First-principles data

Crystal & Space group & System & Functional & Formation energy [eV] \\
\hline
Y$_{2}$RhAl$_{8}$ & P4/mmm, No. 123 & $\mathrm{Vac_{Al}}^{0}$ defect (site 1 of 3), 33-atom cell, from the pure elements & PET-MAD-S 1.6 (machine-learned potential) & 1.34 \\
Ga$_{2}$PAs & Pmc2$_{1}$, No. 26 & $\mathrm{Vac_{P}}^{0}$ defect (site 1 of 2), 32-atom cell, from the pure elements & r²SCAN & 3.56 \\